r²SCAN+rVV10 with HSE06 band edges run on InGaP₂ (112) (P4̄m2) [zincblende (110)]/ZnGa₂O₄ (110) (Fd3̄m) finished: valence band offset ΔEv (positive if lower in ZnGa₂O₄) = 2.85 eV, conduction band offset ΔEc (positive if lower in ZnGa₂O₄) = 0.216 eV